| crystal | method | remark | substitution energy (I taken from gaseous HI minus ½ H2, Rh returned to solid Rh) [eV] |
|---|---|---|---|
| I in place of one Rh atom 4.3 Å below the Rh(111) surface | r2SCAN+rVV10 on rescaled rev-vdW-DF2 geometries | the same calculation in rev-vdW-DF2 missed its lab check on pure metals; the slab may have a lower magnetic state | 2.48 |